First-principles data

Compound & Symmetry & Case & Theory & Remark & Result \\
\hline
InCuNiPd & Pmmm & - & DFT-LDA & - & formation energy per atom -0.23 eV per atom \\
HgCu$_{2}$Au & I$\bar{4}$m2 & - & r2SCAN+SOC & - & formation energy per atom 0.04 eV per atom \\
Ga$_{2}$In$_{2}$BAs$_{5}$ & Imm2 & Imm2 ordering, 60% unlike pairs & BEEF-vdW & - & computed E$_{g}$ 0.00 eV \\
C$_{20}$H$_{16}$ & P$\bar{1}$ & at a pressure of 3 GPa & DFT-LDA & - & electron effective mass 3.35 m_e \\
Fe$_{2}$Y$_{4}$Cd$_{3}$ & P2/m & antiferromagnetic order between adjacent (010) planes & HISS & - & density of states N(E) averaged over approximately E$_{F}$ ± 0.4 eV 0.503 states/eV per atom; maximum site-projected spin moment 2.534 μ_B \\
Zn$_{4}$Ag$_{5}$Ta & P4/mmm & - & HSE06 hybrid DFT & - & formation energy per atom 0.04 eV per atom \\
NiCr$_{5}$Te$_{8}$ & P2/m & - & r2SCAN meta-GGA & - & density of states N(E) averaged over approximately E$_{F}$ ± 0.4 eV 0.394 states/eV per atom; near-E$_{F}$ spin polarization 20.27 %; maximum site-projected spin moment 3.733 μ_B \\
CoBaNaH$_{6}$ & F$\bar{4}$3m & - & HSE06 hybrid DFT & - & computed E$_{g}$ (direct) 4.428 eV \\
Pt$_{2}$PdAsTe & P2$_{1}$/m & - & rMS-RPBEl & - & average volume per atom 19.0 Å3/atom \\
InSnO3 & P-31m & -1.6% biaxial strain in the (0001) plane & PET-OMat-S (machine-learned potential) & - & average volume per atom 17.5 Å3/atom \\
GaB$_{2}$N$_{2}$P & Fmm2 & - & r2SCAN+rVV10 & - & directional harmonic mean hole mass ⟨1/m$_{h}$*⟩⁻¹ 0.891 m_e \\
C$_{13}$H$_{10}$N$_{4}$O$_{5}$ & C2 & - & r2SCAN+D3(BJ)-ATM & doubtful & directional harmonic mean hole mass ⟨1/m$_{h}$*⟩⁻¹ 3.791 m_e \\